Within HSE06, interstitial N (N_i) in β-trisilicon tetranitride (charge 0, spin 1/2, about Cs symmetry, nucleus: Si with 4 N at 1.68 to 1.71 Å, 1.68 Å from the atom with the most spin) (remark: the isotropic part lacks core polarization) is found to have an A_iso(²⁹Si) of 17.6 MHz and an anisotropic HF interaction constant b for ²⁹Si (defined by A∥ = a + 2b) of -1.13 MHz.
Al on Si's site next to Pt on Si's site in diamond cubic Si [Fd-3m] (charge 0, spin 1/2, about C1 symmetry, nucleus: Si with 4 Si at 2.34 to 2.35 Å, 6.12 Å from the atom with the most spin, mean of 2 alike) was studied in HSE06 (remark: the isotropic part lacks core polarization), where its A_iso(²⁹Si) equals -20.6 MHz and its anisotropic HF interaction constant b for ²⁹Si (defined by A∥ = a + 2b) equals -4.92 MHz.
Within DD-PBE0 on HSE06 geometries, Y on Si's site in α-quartz SiO2 [P3221] (charge +1, spin 1, about C1 symmetry, nucleus: Si with 4 O at 1.60 to 1.66 Å, 1.66 Å from the atom with the most spin) (remark: a lower, rearranged state exists; the isotropic part lacks core polarization) is found to have an A_iso(²⁹Si) of 19.7 MHz and an anisotropic HF interaction constant b for ²⁹Si (defined by A∥ = a + 2b) of 0.57 MHz.
Within DD-PBE0 on HSE06 geometries, a C-site vacancy neighboring a Si-site vacancy (V_C–V_Si) in 4H-carborundum (4H polytype, charge +1, spin 3/2, on the hexagonal site of C and the hexagonal site of Si, about C3v symmetry, nucleus: Si with 4 C at 1.88 to 1.89 Å, 4.61 Å from the atom with the most spin, mean of 3 alike) (remark: a state with opposed spins is lower; not HSE06's ground state; the isotropic part lacks core polarization) is found to have an A_iso(²⁹Si) of -1.92 MHz and an anisotropic HF interaction constant b for ²⁹Si (defined by A∥ = a + 2b) of -0.46 MHz.
Within HSE06, B replacing Ge neighboring interstitial H (B_Ge–H_i) in zinc-blende SiGe [F-43m, No. 216] (an ordered alloy, charge -1, spin 1/2, about C3v symmetry, nucleus: Si with 4 Ge at 2.39 to 2.41 Å, 3.71 Å from the atom with the most spin, mean of 3 alike) (remark: this charge is never the stable one; probably depends on the cell's size; the isotropic part lacks core polarization) is found to have an A_iso(²⁹Si) of -34.2 MHz and an anisotropic HF interaction constant b for ²⁹Si (defined by A∥ = a + 2b) of -1.24 MHz.
Within DD-PBE0 on HSE06 geometries, a Hf-site vacancy neighboring an O-site vacancy (V_Hf–V_O) in hafnon (hafnium orthosilicate) (charge -3, spin 1/2, about Cs symmetry, nucleus: Si with 3 O at 1.63 Å, with the most spin) (remark: the isotropic part lacks core polarization) is found to have an A_iso(²⁹Si) of -848 MHz and an anisotropic HF interaction constant b for ²⁹Si (defined by A∥ = a + 2b) of -53.3 MHz.
Within HSE06, a N antisite on the O site neighboring an O-site vacancy (N_O–V_O) in disilicon dinitride oxide [Cmc2_1, No. 36] (charge +2, spin 1/2, about Cs symmetry, nucleus: Si with 4 N at 1.68 to 1.75 Å, 1.68 Å from the atom with the most spin, mean of 2 alike) (remark: the isotropic part lacks core polarization) is found to have an A_iso(²⁹Si) of 34.0 MHz and an anisotropic HF interaction constant b for ²⁹Si (defined by A∥ = a + 2b) of -1.05 MHz.